{"compound": "Hf3MnPd12", "space_group": "P4/mmm", "method": "r²SCAN", "density of states within about 0.4 eV of the Fermi energy [states/eV per atom]": 0.319, "spin polarization near the Fermi level [%]": 4.71, "highest spin magnetic moment among all atomic sites [μB]": 4.365}
{"compound": "Te2O3F2", "space_group": "P-1", "system": "+3.6% uniaxial strain along [100]", "method": "r²SCAN+D3(BJ)", "V/N [A^3/atom]": 14.4}
{"compound": "CuCa8", "space_group": "Fm-3m", "method": "PET-OMat-S (machine-learned potential)", "polycrystalline longitudinal sound velocity [km/s]": 4.051, "S-wave velocity of the polycrystalline material [km/s]": 2.157, "elastic Debye temperature θ_D [K]": 211.1}
{"compound": "half-Heusler PtTiGe", "method": "rSCAN", "V/N [A^3/atom]": 17.5}
{"compound": "Lu4AgLi3Se8", "space_group": "P-3m1", "method": "GGA-PBEsol", "lattice parameter along the a axis [Å]": 7.814, "length of lattice vector c [Å]": 6.575, "crystallographic density D_x [g/cc]": 6.975, "average nearest-neighbor distance [Å]": 2.783}
{"compound": "COTe", "space_group": "R3m", "system": "pressurized to 0.5 GPa", "method": "rVV10", "V/N [A^3/atom]": 24.9}
{"compound": "Zn4Cu3Ag", "space_group": "P4/mmm", "system": "+1.5% uniaxial deformation along [001]", "method": "LDA", "density of states within about 0.2 eV of the Fermi energy [states/eV per atom]": 0.258, "strain energy [meV per atom]": 0.559, "σ (uniaxial, tension positive) [GPa]": 0.617}
{"compound": "Zn2HgS2Te", "space_group": "I-4m2", "method": "LDA", "remark": "doubtful: it includes the strain energy of another functional's geometry", "formation energy [eV/atom]": -0.49}
{"compound": "Ge2CdBr6", "space_group": "P-31m", "method": "LDA", "bulk elastic modulus [GPa]": 30}
{"compound": "Au3Zr", "space_group": "Pmmn", "system": "+3% isotropic strain within the (010) plane", "method": "GGA-PBEsol", "V/N [A^3/atom]": 18.2}
{"compound": "SnCo4U", "space_group": "F-43m", "system": "+1% uniaxial deformation along [111]", "method": "HSE", "density of states within about 0.2 eV of the Fermi energy [states/eV per atom]": 0.534, "strain energy [meV per atom]": 0.966, "σ (uniaxial, tension positive) [GPa]": 2.263}
{"compound": "LaAu2ScO4", "space_group": "C2/m", "method": "HSE", "mean bond length between the Sc site and its 6 nearest neighbours [Å]": 2.171}